Simulation summary

r2SCAN meta-GGA gives MgNiRh2 (space group P4/mmm) an average net Bader charge per Mg atom of 1.60 e, an average net Bader charge per Ni atom of 0.12 e and an average net Bader charge per Rh atom of -0.86 e.